Calculated properties

When Al2InNAs2(010) surface (Cm) (5.6 Å film) is calculated with PET-MAD-S 1.6 (machine-learned potential), the γ_surf is 0.7 J/m2.